WPt4Ag3 (I4/mmm, #139) by DFT-r2SCAN -> E_form -0.02 eV per atom
HfHgGa2 (P4/mmm, #123) by MS-PBEl -> atomic volume 18.0 Å^3/atom
TiNbRh6In4 (Pmmm, #47) by HISS -> density of states N(E) averaged over approximately EF ± 0.4 eV 0.386 states/eV per atom
CSi4 (I-4m2, #119) by DFT-r2SCAN -> atomic volume 15.7 Å^3/atom
PbN3Cl (P21/m) by DFT-PBEsol -> shear modulus (VRH average) 20.99 GPa, Hill-averaged Young's modulus 54.84 GPa, median optical transition energy E_med 5.208 eV, Hill-averaged Poisson ratio 0.306, aggregate compressional wave velocity VP 3.636 km s⁻¹
BaSr2ZnTe4 (P2/m, #10) by B1WC -> calculated E_gap 1.25 eV
Ni12AlP3 (P4/mmm, #123) by HSEsol -> density of states N(E) averaged over approximately EF ± 0.4 eV 0.377 states/eV per atom
Sc4PbTe3 (Pm-3m, #221) by DFT (LDA) -> density of states N(E) averaged over approximately EF ± 0.2 eV 0.475 states/eV per atom
FeCoF6 (R-3, #148) by DFT-PBEsol -> transverse sound velocity vt of the polycrystalline aggregate 2.772 km s⁻¹, ΘD (elastic) 386.1 K
HfZr2S3Se3 (Cm) by PET-OMat-S+D3(BJ) (machine-learned potential) (remark: without LO-TO splitting) -> highest-frequency Γ mode without LO–TO splitting 313 cm⁻¹
Ti2GeN (P63/mmc, #194) by vdW-DF-cx -> density of states N(E) averaged over approximately EF ± 0.2 eV 0.546 states/eV per atom
HfCr4In3 (P4/mmm, #123) by DFT-PBEsol -> density of states N(E) averaged over approximately EF ± 0.2 eV 0.691 states/eV per atom, spin polarization near the Fermi level -50.88 %, shear modulus (VRH average) 54.31 GPa, Hill-averaged Young's modulus 140.0 GPa, C11 143.6 GPa, C12 100.3 GPa
Ba3SrPb2O6 (P-3m1) by DFT-PBEsol -> lowest zone-center optical phonon frequency (negative if imaginary) -132.3 cm⁻¹, relative permittivity εr (electronic contribution, averaged over directions) 4.873, mean long-wavelength refractive index 2.208, optical birefringence (extraordinary minus ordinary) 0.064
Mg2LaTaO6 (R-3, #148) by DFT-HSE06 -> atomic volume 12.8 Å^3/atom
Ti4CoCu8Al3 (P4/mmm, #123) by DFT-HSE06 (remark: doubtful: the cell isn't fully relaxed) -> atomic volume 13.7 Å^3/atom
germanium selenide (P63/mmc, #194), under 2 GPa by DFT-r2SCAN -> ΔV/V0 -3.236 %
Y3NiZn2Al3 (P-62m), +2% uniaxial strain along [0001], other dimensions held by DFT-r2SCAN -> density of states N(E) averaged over approximately EF ± 0.2 eV 0.628 states/eV per atom, strain energy 2.461 meV/atom, tension-positive uniaxial stress 2.123 GPa
PdZrF6 (R-3, #148), under 4.5 GPa by DFT-PBEsol -> optical reflectivity at a wavelength of 589 nm 5.109 %, n(589 nm) 1.584, extinction coefficient κ (λ = 589 nm) 0.009, n(193 nm) 1.547, extinction coefficient κ (λ = 193 nm) 0.170
Ga2Al3O8 (C2/m, #12), ε_[100] = -0.5%, uniaxial by DFT-r2SCAN -> atomic volume 9.7 Å^3/atom
C22H14N2 (P21/c, #14), under 1.5 GPa by rVV10 -> lowest zone-center optical phonon frequency (negative if imaginary) 46.64 cm⁻¹
Pb2CGe (R3m, #160), ε_[0001] = +0.75%, uniaxial by DFT-PBEsol -> atomic volume 24.7 Å^3/atom
nitrogen (Immm, #71), under 1.5 GPa by MS0 (remark: doubtful) -> orientationally averaged effective hole mass (harmonic average) 4.453 m₀
CoRuAg14 (Cmmm, #65) by DFT (LDA) -> net spin moment 0.09 Bohr magnetons per atom
YSc3BN5 (Imm2, #44) by DFT-r2SCAN -> calculated direct band gap 0.430 eV
Mg2TiPN4 (Fmm2) by DFT-PBEsol -> E_form -0.99 eV per atom
ordered Si0.5Ge0.25Sn0.25 (Pmm2, #25), (001) in-plane biaxial strain of +3% by DFT-r2SCAN -> lowest zone-center optical phonon frequency (negative if imaginary) 87.80 cm⁻¹
VTaSiC3 (P3m1, #156) by mBEEF -> density of states N(E) averaged over approximately EF ± 0.2 eV 0.448 states/eV per atom
AgCuIn2Te4 (I-42m, #121) by TASK -> CBM effective mass 0.08 m₀
TiNb2WCo2 (I4mm, #107), (001) in-plane biaxial strain of +3% by optB86b-vdW -> density of states N(E) averaged over approximately EF ± 0.4 eV 1.175 states/eV per atom
CaMn2O3 (Cmmm, #65) by MACE-MPA-0 (machine-learned potential) -> atomic volume 13.6 Å^3/atom
Bi3SbO2S4 (Cm, #8), under 3 GPa by DFT-PBEsol (remark: doubtful) -> orientationally averaged effective hole mass (harmonic average) 0.866 m₀
Ti3MoCo2Si3 (Amm2, #38) by MACE-MPA-0 (machine-learned potential) -> atomic volume 13.6 Å^3/atom